Formula	Symmetry	Case	Method	Result
Bi₂SnHg	Fm3̄m	(110) face, 8.1 Å thick layer	HISS+SOC	vacuum work function 4.2 eV
Sr3LaTaAl3O12	Amm2	Sn substituting for Al (site 2 of 2), 1 in 6	r2SCAN meta-GGA	lattice parameter a 3.898 Å; b-axis lattice constant 10.99 Å; length of lattice vector c 11.00 Å; mean dopant–neighbour distance over the 6 closest atoms 2.020 Å; change in cell volume per atom 2.661 %
NiMg₄B₁₅	Cm	near configuration	DFT (PBEsol)	calculated electronic gap between occupied and empty levels 0.000 eV
ordered HfSe₁.₅Te₀.₅	Pm	Se-site Sb (site 2 of 3), 1/12 substitution	r2SCAN meta-GGA	calculated electronic gap between occupied and empty levels 0.000 eV
Sr2ScSbO6	P21/c	(010) surface, 8.5 Å film	HSE06 hybrid DFT	average nearest-neighbor distance ⟨d_NN⟩ 2.039 Å; vertical distance between the film's topmost and bottommost nuclei 7.686 Å; smallest interatomic separation 1.866 Å
FeNb₂	I4/mmm	neutral Fe-on-Nb antisite defect, supercell of 27 atoms	r2SCAN meta-GGA	near-Fermi-level density of states (DOS, window half-width ≈ 0.4 eV) 0.741 states/eV per atom; spin polarisation near the Fermi level 12.47 %; total magnetization of the cell 11.42 μ_B; maximum local spin moment 3.036 μ_B
Au₅Pd₄Sc	P1̄	-	MACE-MPA-0 (machine-learned potential)	B_0 142 GPa
Hf5RhSb2	I4/mcm	(101) surface, 12.2 Å film	DFT (PBEsol)	vacuum work function 3.8 eV